crystal	space group	theory	result
MnCuAl2	P4/mmm	r2SCAN	principal component of the electric field gradient at the manganese site -0.35 ×10²¹ V/m²; EFG asymmetry parameter η at the Mn site 0.00; Mn quadrupolar coupling magnitude 2.77 MHz; highest nuclear quadrupole resonance frequency of manganese 0.830 MHz; principal component of the electric field gradient at the copper site 3.16 ×10²¹ V/m²; EFG asymmetry parameter η at the Cu site 0.00
YSc2Ga	No. 123	r2SCAN	atomic volume 23.9 A^3/atom
C11H14Cl2N2Sn	No. 2	r2SCAN+rVV10	electron effective mass along a direction 7° from [100] 0.86 m_e; electron effective mass at 8° from the c axis 3.6 m_e; conduction-band effective mass 2° off the ac-plane normal 10 m_e
CsYP4O12	P21/c	r2SCAN	r2SCAN band gap without spin-orbit coupling 6.50 eV
Y4S3	No. 12	r2SCAN	volume-normalised absorption cross-section of a small spherical particle in water over 400–700 nm 38 μm²/μm³; volume-normalised absorption cross-section of a small spherical particle in water over 700–1350 nm 5.8 μm²/μm³
TlCuAlF6	No. 5	r2SCAN+U	number of 6s electrons per thallium atom in filled states 1.9; occupied Tl 6s band center relative to the valence band maximum -1.41 eV; number of 6p electrons per thallium atom in filled states 0.3; occupied Tl 6p band center relative to the valence band maximum -3.39 eV; number of 3d electrons per copper atom in filled states 9.1; occupied Cu 3d band center relative to the valence band maximum -3.16 eV
Ba2Cu2CmNbO8	P4/mmm	r2SCAN+U	heat of formation -2.63 eV atom⁻¹
LaPd6Al	No. 123	r2SCAN	average imaginary part of the interband relative permittivity (800–2500 nm) 28
C20H14N2O	P-1	r2SCAN+rVV10	number of 2p electrons per nitrogen atom in filled states 3.1; occupied N 2p band center relative to the valence band maximum -4.99 eV
TlH6As3O11	No. 12	r2SCAN	principal component of the electric field gradient at the thallium site -10.6 ×10²¹ V/m²; EFG asymmetry parameter η at the Tl site 0.92
Li5YO4	No. 10	r2SCAN	hole mass 4° off [101] 0.67 m_e; hole mass 6° off [10−1] 5.3 m_e; mh* (∥ b) 14 m_e
SrPdBi	No. 62	r2SCAN+rVV10	spectral reflectance R(λ) at 450 nm 40 %; spectral reflectance R(λ) at 550 nm 36 %; spectral reflectance R(λ) at 633 nm 29 %; spectral reflectance R(λ) at 650 nm 29 %
Y2SnSe4	Fd-3m	r2SCAN+rVV10	heat of formation -1.62 eV atom⁻¹
sodium cerium molybdate	No. 82	HSE06	highest Ce on-site moment magnitude within atom-centered spheres 0.95 μ_B
Fr2KBr3	No. 164	r2SCAN + spin-orbit coupling	valence-band spin-splitting energy 0.00 meV; valence-band spin-splitting coefficient α 0.00 eV Å; spin-orbit-induced spin splitting in the conduction band 0.00 meV; conduction-band spin-splitting coefficient α 0.00 eV Å
BaYPd2Al4	No. 38	r2SCAN	atomic volume 21.8 A^3/atom